Simulation summary

According to r2SCAN+rVV10, Ba-doped polar orthorhombic Hf<sub>0.5</sub>Zr<sub>0.5</sub>O<sub>2</sub> (Pca2₁) with Ba on 3.12% of cation sites and charge-compensating vacancies on 1.56% of O sites (clamped to the polar phase's (111) plane at +3% biaxial strain, in its own lowest orientation, one quasi-random Zr16Hf15BaO63 cell) has an average Bader charge of Ba of 1.54 e, an average Bader charge of Hf of 2.73 e, an average Bader charge of Zr of 2.68 e and an average Bader charge of O of -1.36 e.